Task: estimate the DFT (PBEsol) result for hexagonal NbAlCo [P6_3/mmc].
Answer: near-Fermi-level density of states (DOS, window half-width ≈ 0.2 eV) 0.488 states/eV per atom, Voigt–Reuss–Hill shear modulus 64.83 GPa, Young's modulus E in the Hill approximation 174.8 GPa, C11 289.4 GPa, C12 205.6 GPa and C13 101.5 GPa

Q: What does DFT (PBEsol) give for orthorhombic MnFe3C4 [Pmm2] (lattice fixed to that of MnFe3B4)?
A: The calculated band-gap energy is 0.00 eV.

Q: What does PBEsol+DMFT give for Sc3Ru4Sb [R-3m]?
A: The maximum long-time d-shell magnetic moment in the paramagnetic phase is 0.074 Bohr magnetons, the largest instantaneous d-shell moment m_inst is 1.426 Bohr magnetons and the quasiparticle mass enhancement is 1.096.

Task: estimate the hybrid DFT (HSE06) result for NiPt3O8 [P-3m1].
Answer: calculated E_g (direct) 2.133 eV

Q: What does DFT (r2SCAN) give for AlB2-type YB2?
A: The C33 is 353.3 GPa, the C44 is 167.2 GPa, the Poisson's ratio (Voigt–Reuss–Hill average) is 0.142, the polycrystalline longitudinal elastic wave velocity v_l is 8.658 km/s, the polycrystalline shear wave velocity is 5.594 km/s and the elastic Debye temperature θ_D is 795.2 K.

Q: What does SevenNet-0 (machine-learned potential) give for tetragonal Ni4CoAl5 [P4/mmm]?
A: The cell volume per atom is 11.9 Å³/atom.

Task: estimate the DFT (PBEsol) result for tetragonal NaAg2PS4 [I-42m].
Answer: hole conductivity effective mass (directional harmonic mean) 0.678 m_e

Q: What does TASK give for MgIn2SiN4 [I-42m]?
A: The electron effective mass m* is 0.23 m_e.

Q: What does DFT (PBEsol) give for hexagonal PtAg15 [P-6m2]?
A: The calculated band-gap energy is 0.00 eV.

Task: estimate the MACE-MPA-0 (machine-learned potential) result for FePt6Ag [P4/mmm].
Answer: minimum optical phonon frequency ω_min at the Γ point (imaginary modes negative) 78.59 cm-1

Q: What does DFT (r2SCAN) give for In3GaPAs3 [P3m1] (-0.75% biaxial strain in the (0001) plane)?
A: The lattice strain perpendicular to the (0001) planes is 0.363 %.

Task: estimate the SevenNet-0 (machine-learned potential) result for monoclinic Fe2PdPt6 [C2/m] (remark: without LO-TO splitting).
Answer: highest optical phonon frequency at Γ 194 cm-1

Task: estimate the DFT (r2SCAN) result for tetragonal CdZnPbSe4 [I-4] (lattice fixed to that of CdZnSnSe4).
Answer: electron effective mass m* 0.10 m_e

Q: What does MACE-MPA-0 (machine-learned potential) give for tetragonal HfRh4Cu2Si [P4/mmm]?
A: The ΔH_f is -0.62 eV per atom.

Q: What does PET-OMat-S (machine-learned potential) give for hexagonal YRu2Hg3 [P6/mmm] (lattice fixed to that of YRu2Zn3)?
A: The C44 is 115.3 GPa, the Poisson's ratio (Voigt–Reuss–Hill average) is 0.371, the polycrystalline longitudinal elastic wave velocity v_l is 5.378 km/s, the polycrystalline shear wave velocity is 2.432 km/s and the elastic Debye temperature θ_D is 318.3 K.

Task: estimate the SCAN+rVV10 result for orthorhombic MnGeO2 [Cmc2_1] (+2% (010) biaxial strain, out-of-plane dimension fixed).
Answer: calculated E_g (direct) 1.502 eV

Q: What does hybrid DFT (HSE06) give for trigonal ZnCd3STe3 [P3m1]?
A: The ΔH_f is -0.55 eV per atom.

Task: estimate the DFT (r2SCAN) result for monoclinic Al5N3As2 [C2].
Answer: average distance from the N site to its 4 nearest neighbors 1.953 angstrom

Task: estimate the DFT (PBEsol) result for tetragonal Y5CoPd4 [P4/mmm].
Answer: cell volume per atom 20.2 Å³/atom

Q: What does DFT (PBEsol) give for cubic Pt7Ni [Fm-3m]?
A: The bulk elastic modulus is 278 GPa.

Task: estimate the r2SCAN+rVV10 result for Sb3GaN4 [P3m1].
Answer: calculated band-gap energy 0.55 eV

Q: What does hybrid DFT (HSE06) give for monoclinic Ag4HgGe2Te7 [Cc]?
A: The calculated band-gap energy is 0.67 eV.

Task: estimate the v2-sregTM result for tetragonal BaCuTe2 [P4/nmm] (+1% (001) biaxial strain, out-of-plane dimension fixed).
Answer: near-Fermi-level density of states (DOS, window half-width ≈ 0.2 eV) 0.253 states/eV per atom

Task: estimate the r2SCAN+rVV10 result for tetragonal Ti2Nb2WRu3 [P4mm] (P4mm-type order, 17% pairs of dissimilar atoms).
Answer: near-Fermi-level density of states (DOS, window half-width ≈ 0.4 eV) 0.573 states/eV per atom

Task: estimate the DFT (PBEsol) result for hexagonal CaTl2Bi2 [P6_3/mmc].
Answer: C33 41.60 GPa, C44 8.99 GPa, Poisson's ratio (Voigt–Reuss–Hill average) 0.354, polycrystalline longitudinal elastic wave velocity v_l 2.292 km/s, polycrystalline shear wave velocity 1.089 km/s and elastic Debye temperature θ_D 111.0 K

Q: What does DFT-LDA give for monoclinic K2AgAuTe2 [C2/m]?
A: The calculated band-gap energy is 1.53 eV.

Task: estimate the PET-OMat-S (machine-learned potential) result for orthorhombic CaNi2Pd2Pb6 [Amm2].
Answer: cell volume per atom 23.3 Å³/atom

Q: What does rev-vdW-DF2 give for PtTaS2Se2 [C2/m]?
A: The cell volume per atom is 20.9 Å³/atom.

Task: estimate the DFT (r2SCAN) result for triclinic GaAlSTeSe [P1] (-1% biaxial strain parallel to (100)).
Answer: cell volume per atom 26.4 Å³/atom

Task: estimate the DFT (r2SCAN) result for tetragonal Fe8Ag [I4/mmm].
Answer: near-Fermi-level density of states (DOS, window half-width ≈ 0.2 eV) 0.654 states/eV per atom, spin polarization near the Fermi level -61.26 % and largest local spin magnetic moment μ_spin 2.840 Bohr magnetons

Task: estimate the DFT (PBEsol) result for SnTi3C2Se2 [P3m1] (at 2 GPa).
Answer: near-Fermi-level density of states (DOS, window half-width ≈ 0.2 eV) 0.376 states/eV per atom

Task: estimate the DFT (r2SCAN) result for trigonal Li2SiF6 [P321] (lattice fixed to that of Li2GeF6) (remark: without LO-TO splitting).
Answer: highest optical phonon frequency at Γ 787 cm-1